Calculated properties

| formula | space group | system | method | remark | result |
|---|---|---|---|---|---|
| alpha-cristobalite SiO$_2$(101) with 4.9 surface hydroxyls per nm² present as single silanols | - | inhibitor layer of (dimethylamino)trimethylsilane (bound by SiMe3(NMe2) + H* → SiC3H9* + C2H7N), cell footprint 1.63 nm² | r2SCAN+rVV10 | this method missed its lab check on layers' densities and losses | ΔE$_{rxn}$ per added molecule, 0 → 0.6 nm⁻² -1.01 eV; ΔE$_{rxn}$ per added molecule, 0.6 → 1.2 nm⁻² -1.01 eV; ΔE$_{rxn}$ per added molecule, 1.2 → 1.8 nm⁻² -0.95 eV; ΔE$_{rxn}$ per added molecule, 1.8 → 2.5 nm⁻² -0.97 eV; ΔE$_{rxn}$ per added molecule, 2.5 → 3.1 nm⁻² -0.30 eV |
| (CH₃)₂NNH₂ on Ru(0001) | - | - | rev-vdW-DF2 | this method missed its lab check | adsorbate binding energy (negative = attractive) -1.81 eV; ΔE$_{form}$ with CH$_4$, NH$_3$ and H$_2$ gases as the energy reference 1.58 eV |
| clean (110) surface of tungsten | - | reaction FC6H4NH2 → C6H5FN* + H* (by N-H scission), cell footprint 1.13 nm² | optB88-vdW//r2SCAN+rVV10 | r2SCAN+rVV10 missed its lab check on barriers | activation energy E$_a$ referenced to the adsorbed state 0.92 eV; transition-state level, with the zero of energy at the separated reactants -1.86 eV |
| O vacancy in amorphous In–Ga–Zn–O with a cation ratio In:Ga:Zn of 1:3:6 | - | mean value over the sites | HSE06 (relaxed in HSE06) | a learned potential made the glass; not checked against measurements | E$_a$,min (single vacancy hop, q = +2) 0.73 eV |
| amorphous HfO2 with 6.7 OH per nm² | - | reaction O-H* + AlCl3 → O-AlCl2* + HCl (first ligand exchange), 1.19 nm² cell | HSE06-D3(BJ)//r2SCAN+rVV10 | not checked against measurements; one patch of a glass that a learned potential made | energy of the separated products relative to the separated reactants -1.85 eV; energy of reaction from isolated reactants to isolated products, at the best site identified -2.08 eV; energy change from separated reactants to products still adsorbed on the surface -2.36 eV; energy needed to release the adsorbed product into the gas phase 0.52 eV |
| a-InZnO (In:Zn = 1:3) | - | Zn atom (with a share of the trapped electrons; neighbours O at 1.98, 2.01 and 2.01 Å; nearest metal Zn at 2.45 Å; 2.57 Å from the defect) at interstitial H (charge -1; as a hydroxyl; nearest metals Zn at 2.3 Å, Zn at 2.5 Å, Zn at 2.6 Å, In at 2.7 Å and Zn at 3.0 Å) | DFT-r2SCAN | a learned potential made the glass; it may ionize in a larger cell; metals trap two of the electrons, and in HSE06 such forms are almost never as stable as charge +1 | increase in s-electron count within the atomic sphere relative to the same atom without the defect 0.10 |
| R3m InGaZnO$_4$ with Hf substituted for 6.25% of the In atoms (7.7×10²⁰ cm⁻³) | - | crystal with Ga and Zn in separate layers, periodic array of neutral dopants, at the undoped r2SCAN lattice, site symmetry 3m, no spin-orbit coupling | DFT-r2SCAN | the same calculation in HSE06 missed its lab check; another form is close in energy, and other methods may prefer it | conductivity effective mass along c (pristine host, rigid-band model, same electron density) 0.395 m0; m*$_{opt}$ ⊥ c (undoped host, rigid bands, same n) 0.389 m0 |
| low-density a-InGaZnO$_4$ (ρ = 5.24 g/cm³) | - | O atom (bonded to 3 In; 2.73 Å from the defect) at interstitial H (charge -1; as H on metal; nearest metals Ga at 1.6 Å, Zn at 2.4 Å, Zn at 2.4 Å, Zn at 2.8 Å and In at 3.0 Å) | LAK on r2SCAN geometries | such values missed their lab check; a learned potential made the glass; usually not the lowest form at this charge | ¹⁷O C_Q 2.46 MHz |
| amorphous InGaZnO_x (In/Ga/Zn molar ratio 10/1/1) | - | O atom (neighbours In at 2.17 Å (which has 6 O), In at 2.18 Å (5 O), In at 2.33 Å (7 O), In at 2.59 Å (6 O)), quenched structure 2, no defects, broadening of 1 eV, energy axis shifted so the ZnO peak matches experiment | r2SCAN with half a core hole | such values missed their lab check; a learned potential made the glass | oxygen K-edge XAS onset (0.25 Mb cross-section threshold) 530.71 eV; center of mass of the O K-edge XAS spectrum between 528 and 548 eV 537.88 eV; oxygen K-edge absorption peak energy (1st of 3 peaks) 532.6 eV; O K-edge XAS peak position (peak 2 of 3) 536.8 eV; O K-edge XANES peak position (peak 3 of 3) 540.3 eV |
| 3C-silicon carbide | F-43m, no. 216 | defect pair of a silicon vacancy and nitrogen substituting for carbon (V$_{Si}$–N$_{C}$), 3C polytype, charge 0, spin 3/2, about C3v symmetry, nucleus: Si with 4 C at 1.84 to 1.90 Å, 1.84 Å from the atom with the most spin, mean of 3 alike | r2SCAN on HSE06 geometries | a state with opposed spins is lower; not HSE06's ground state; the isotropic part lacks core polarization | ²⁹Si a$_{iso}$ 11.1 MHz; ²⁹Si dipolar hyperfine coupling T (A∥ = a$_{iso}$ + 2T) 0.12 MHz |
| MoOI$_2$* on O-precovered Mo(110), 8.0 O nm⁻² | - | 1.12 nm² of surface per periodic cell | rev-vdW-DF2 | the layer rearranges into a higher form than its reference, and a lower one may exist | q$_{ads}$ (Bader) -1.19 e; ΔΦ$_{ads}$ -0.50 eV; highest harmonic vibrational frequency of the adsorbate 519 cm-1 |
| IrIn3 | P42/mnm | r2SCAN structure | DFT-r2SCAN | - | product of bulk resistivity and electron mean free path for current along a, with constant mean free path 55.6 ×10⁻¹⁶ Ω m²; ρ₀λ product along c (constant mean free path approximation) 42.3 ×10⁻¹⁶ Ω m²; ρ×λ figure of merit (constant mean free path, from the isotropic average of the conductivity tensor) 50.3 ×10⁻¹⁶ Ω m² |
| gas-phase dissociative ionization e⁻ + Ru(PhEt)(chd) → Ru(chd)⁺ + PhEt + 2 e⁻ | - | PhEt: ethylbenzene, chd: 1,3-cyclohexadiene | r2SCAN-D4//ωB97X-D3(BJ) | not checked against measurements | 0 K thermochemical limit for the reaction 9.27 eV |
| B diffusion toward the bulk at the Pt(111) surface | - | B areal density 2.1 nm⁻², initial state: most stable surface site, final state: most stable subsurface site no deeper than 2.15 Å | rev-vdW-DF2 | not checked against measurements | overall ΔE‡ (no ZPE correction) 0.07 eV; zero-point energy correction to the barrier -0.02 eV; prefactor of the rate constant at 300 °C 7.3e+12 s⁻¹ |
| bare InAs(110) | - | reaction HfCl4 → HfCl3* + Cl* (dissociative adsorption), 1.57 nm² cell | transition-state theory on HSE06-D3(BJ)//r2SCAN+rVV10 | r2SCAN+rVV10 missed its lab check on barriers | common logarithm of the rate constant in s⁻¹ for the adsorbed reactant to cross the barrier at 100 °C 6.0; common logarithm of the rate constant in s⁻¹ for the adsorbed reactant to cross the barrier at 200 °C 7.4; common logarithm of the rate constant in s⁻¹ for the adsorbed reactant to cross the barrier at 300 °C 8.4; common logarithm of the rate constant in s⁻¹ for the adsorbed reactant to cross the barrier at 400 °C 9.0 |
| pristine rhodium (111) substrate | - | Ru atom (bonded to 7 C, and to 3 Rh of the surface) of intact adsorbed Ru(EtCp)2, surface coverage 1.01 nm⁻² | r2SCAN on r2SCAN+rVV10 geometries | partly dissociated, with a bond stretched by over 18% | ground-state Bader charge of Ru 0.52 e; Bader charge of Ru with the core hole (hole charge included) 0.19 e; Bader electron gain ΔN of the adsorbate in response to core ionization (overestimates the transferred charge) 1.08 |
| Ge$_3$I$_5$La$_6$ | C2/m, no. 12 | relaxed using the r2SCAN functional, b the shortest axis and a the longest | LAK + Boltzmann transport with a constant mean free path | the same calculation in r2SCAN missed its lab check; without dispersion, so weakly bound layers or chains may lie too far apart; so anisotropic that a polycrystal's value can lie far from the mean | ordinary R$_H$ at 295 K (low-field limit, directional average, negative if electron-like) -25.7 ×10⁻¹⁰ m³/C |
| β-silicon nitride | - | defect pair of a nitrogen vacancy and germanium substituting for silicon (V$_{N}$–Ge$_{Si}$), N site in a shell of 3 Si, mean radius 1.73 Å, charge states +3 and +2 with net moments of 0 μB and 1 μB respectively | DFT-r2SCAN | one charge is never the lowest (negative U); one vibration describes it poorly; one charge would lose its carrier to a band; such values missed their lab check | effective harmonic phonon energy of the q = +3 potential energy curve in the +3/+2 configuration coordinate diagram 16 meV; HR factor, q = +2, starting at the q = +3 geometry 88; effective harmonic phonon energy of the q = +2 potential energy curve in the +3/+2 configuration coordinate diagram 24 meV; emission FWHM at 0 K for electron capture in charge state +3 0.51 eV |
| clean Si(100)-p(2×2) with buckled dimers | - | Cl atom (bonded to Si of the surface) of reacted ClF3 (split into Cl (on Si) and 3 × F (on Si)), surface coverage 0.85 nm⁻² | HSE06 ΔSCF on r2SCAN+rVV10 geometries | not checked against measurements; other products may be lower | Cl 2p3/2 CLS relative to Cl coordinated to 3 F in an isolated ClF$_3$ molecule -9.23 eV |
| SiMe3F adsorbed on bare NiAl(110) | - | coverage 1.08 per nm², intact | rev-vdW-DF2 | - | shortest F-Al bond length between adsorbate and surface 2.15 Å |
| the reaction SiH3CH3* → CH3* + SiH3* on Si/Ti-terminated Ti5Si3(0001) | - | - | harmonic transition-state theory on rev-vdW-DF2 | this method missed its lab check on barriers; the program warned about an electronic state; it probably has a faster way to split | log10 k$_f$(200 °C) in s⁻¹ 1.1; log10 k$_f$(300 °C) in s⁻¹ 3.2; log10 k$_f$(400 °C) in s⁻¹ 4.7; common logarithm of the rate constant of the back reaction in s⁻¹ per site, at 300 °C and unit coverages -1.9; log10 of the reaction probability per gas-surface collision at 300 °C 0.0 |
| aluminum antimonide | F-43m, no. 216 | intrinsic stacking fault (ISF) on (111), p-type, carrier concentration 10×10²⁰ cm⁻³ | PBEsol on r2SCAN geometries | not checked against measurements | planar fault energy 18.6 mJ/m² |
| Ta(HCl)(NH$_2$)Cl* dissociation into Ta(NH$_2$)Cl* + HCl* on the nitrogen-terminated (10-11) surface of ε-TaN | - | - | harmonic transition-state theory on r2SCAN+rVV10//rev-vdW-DF2 | the same calculation in rev-vdW-DF2 missed its lab check on barriers; a reactant or product has no intact minimum; further bonds break past the saddle | log10 k$_f$(200 °C) in s⁻¹ 6.2; log10 k$_f$(300 °C) in s⁻¹ 7.3; log10 k$_f$(400 °C) in s⁻¹ 8.1 |
| InPd$_5$Se | P4/mmm, no. 123 | crystal structure from r2SCAN | HSE06 + Boltzmann transport with a constant mean free path | the same calculation in r2SCAN missed its lab check | effective carrier density derived from the magnitude of the averaged Hall coefficient at 295 K 1.07 ×10²² cm⁻³; μ$_{Hall}$/ℓ (T = 295 K, MFP ℓ in nm) 2.63 cm²/Vs |
| gas-phase ion-pair formation e⁻ + Si(NMe2)4 → Si(NMe2)3⁺ + NMe2⁻ + e⁻ | - | - | ωB97M-V//ωB97X-D3(BJ) | not checked against measurements | 0 K thermochemical limit for the reaction 8.63 eV |
| scandium trialuminide | Pm-3m, no. 221 | L12 structure, in shear on (111) along [1-10], other stresses relaxed | RPBE | - | true shear stress τ at γ = 1.4% 1.00 GPa; true shear stress τ at γ = 3.5% 2.42 GPa; true shear stress τ at γ = 7% 4.43 GPa; true shear stress τ at γ = 10.5% 5.59 GPa; true shear stress τ at γ = 14% 6.22 GPa; true shear stress τ at γ = 17.5% 6.63 GPa |
| fluorinated bixbyite Y2O3(111), with 3.1 F per nm² | - | reaction Y* + 3 F* + 3 Sn(acac)2(g) → Y vacancy + Y(acac)3(g) + 3 SnF(acac)(g) at a top Y atom (originally bonded to 3 O and 3 F), 1.94 nm² cell | r2SCAN+rVV10 | this method missed its lab check on which materials etch | overall reaction energy, normalised to the number of atoms removed 6.68 eV |
| the reaction SiH3N(CH3)2* → SiH2N(CH3)2* + H* on Si-terminated Mo3Si(110) | - | - | harmonic transition-state theory on rev-vdW-DF2 | this method missed its lab check on barriers | log10 k$_f$(200 °C) in s⁻¹ 10.7; log10 k$_f$(300 °C) in s⁻¹ 11.2; log10 k$_f$(400 °C) in s⁻¹ 11.5; log10 of the reaction probability per gas-surface collision at 300 °C 0.0 |
| (111)-oriented CoSi$_2$ with a bare surface ending in the atomic planes Si, Co, Si | - | C atom (bonded to 3 H and C) of intact adsorbed BuSH, surface coverage 0.91 nm⁻² | RPBE ΔSCF on r2SCAN+rVV10 geometries | not checked against measurements; the hole is probably overscreened in this small cell | core-level C 1s binding-energy shift (relative to C bonded to 3 H and C in gaseous BuSH, after adding the adsorbate-free surface's work function) -0.59 eV |
| gas-phase dissociative ionization e⁻ + MoCp2H → MoCp2⁺ + H + 2 e⁻ | - | - | B2GP-PLYP-D3(BJ)//ωB97X-D3(BJ) | not checked against measurements | 0 K thermochemical limit for the reaction 8.62 eV |
| Ta$_2$O$_5$ (amorphous, OH coverage 4.7 nm⁻²) | - | reaction O-H* + HfCl4 → O-HfCl3* + HCl (first ligand exchange), calculated in a cell of 1.27 square nanometers | transition-state theory on r2SCAN+rVV10 | this method missed its lab check on barriers; one patch of a glass that a learned potential made | lg(k/s⁻¹) for passage over the barrier from the adsorbed state at 100 °C 4.0; lg(k/s⁻¹) for passage over the barrier from the adsorbed state at 200 °C 6.1; lg(k/s⁻¹) for passage over the barrier from the adsorbed state at 300 °C 7.4; lg(k/s⁻¹) for passage over the barrier from the adsorbed state at 400 °C 8.4 |
| aqueous conversion of [Mn(C6H5O7)(H2O)4]⁻ (octahedral, sextet, ligand bound by 2 carboxyl O, protonated at alcohol O) to [Mn(C6H5O7)(H2O)3]⁻ (octahedral, sextet, ligand bound by 1 alcohol OH and 2 carboxyl O, protonated at coordinated alcohol O) | - | balanced by liquid water; ligand, in any protonation state: citrate | ωB97M-V/SMD//B3LYP-D4 with no outer waters | not checked against measurements | ΔG°(25 °C) -21.0 kJ mol⁻¹ |